{"formula": "silicon (110) surface, fully hydrogen-terminated with one H per top Si atom, after adsorbing 4.8 HF per nm²", "case": "1.25 nm² supercell", "xc": "r²SCAN+rVV10", "remark": "a rebuilt layer, which a real surface needn't reach; from a provisional projection", "mean ICOHP per F-Si bond, added F with 1 Si neighbors [eV]": -8.72, "mean F-Si bond order (ICOBI) for added F bonded to 1 Si": 0.68}
{"formula": "initially bare Si0.5Ge0.5(100), with buckled dimers (p(2×2)), after adsorbing 3.3 HF per nm²", "case": "1.23 nm² cell", "xc": "r²SCAN+rVV10", "remark": "from a provisional projection; one random arrangement of the alloy", "mean ICOHP per F-Si bond, added F with 1 Si neighbors [eV]": -8.07, "mean F-Si bond order (ICOBI) for added F bonded to 1 Si": 0.66}
{"formula": "rearranged F-containing amorphous SiO₂ after adsorption of 1.4 HF/nm²", "case": "1.45 nm² supercell", "xc": "r²SCAN+rVV10", "remark": "a rebuilt layer, which a real surface needn't reach; from a provisional projection; one patch of a glass that a learned potential made", "mean ICOHP per F-Si bond, added F with 1 Si neighbors [eV]": -9.11, "mean F-Si bond order (ICOBI) for added F bonded to 1 Si": 0.68}
{"formula": "a rearranged form of amorphous Si3N4 with NH2 and NH, after adsorbing 3.4 HF per nm²", "case": "1.16 nm² cell", "xc": "r²SCAN+rVV10", "remark": "a rebuilt layer, which a real surface needn't reach; from a provisional projection; one patch of a glass that a learned potential made", "mean ICOHP per F-Si bond, added F with 1 Si neighbors [eV]": -8.40, "mean F-Si bond order (ICOBI) for added F bonded to 1 Si": 0.62}